Computed values

Rb2LaAgI6 (P-3m1, no. 164) was studied in HSE06, where its theoretical direct band gap equals 3.592 eV and its hole effective mass (harmonic mean over directions) equals 1.195 m_e. Within WC, Th2N2Se (P-3m1, no. 164) is found to have a theoretical direct band gap of 1.434 eV. Within r2SCAN+rVV10, Sc2GeSb2Te7 (P-3m1) (+2% biaxial strain in the (0001) plane) is found to have a theoretical direct band gap of 0.617 eV. ordered Mg0.75Hg0.25Se (P-43m, no. 215) was studied in SCAN0, where its theoretical direct band gap equals 3.096 eV. Within GW (G0W0@r2SCAN), K4NiP2S8 (P-1) is found to have a theoretical direct band gap of 2.961 eV. Within PBEsol, ordered Mg0.5Zn0.5S (P-4m2, no. 115) (under biaxial strain of +2% in the (001) plane, other dimensions fixed) is found to have a theoretical direct band gap of 2.352 eV. Within HISS+SOC, Ga3Al4P7 (R3m, no. 160) (in the Ga3Al4As7 lattice) is found to have a theoretical direct band gap of 2.586 eV. Within HSE06, ordered BeS0.2Te0.8 (Imm2, no. 44) is found to have a theoretical direct band gap of 2.362 eV.